First-principles data

[DFT-r2SCAN] Co8Ni3Cu3 (P-6m2): crystal density = 9.19 g/cm^3, signed distance to the hull of all other phases (positive above) = 33 meV atom⁻¹, cohesive energy per atom = 4.52 eV per atom, N(EF) = 0.53 per eV per atom
[r2SCAN+U+rVV10] VCl3 (C2/c): crystal density = 2.73 g/cm^3, signed distance to the hull of all other phases (positive above) = 40 meV atom⁻¹ [measured: VCl3 (R-3): density 2.87 g/cm³ (X-ray density)]
[DFT-PBE] ordered In0.75Ga0.25S (P1): net magnetization = 0.0 μB per atom
[r2SCAN+U] MnVF6 (R-3): crystal density = 3.46 g/cm^3, signed distance to the hull of all other phases (positive above) = -35 meV atom⁻¹